DFT results

Q: What does PBEsol+SOC give for MoSi2-type AlAu2 (under biaxial strain of -1% in the (001) plane)?
A: The lowest zone-center optical phonon frequency (negative if imaginary) is 91.73 cm^-1.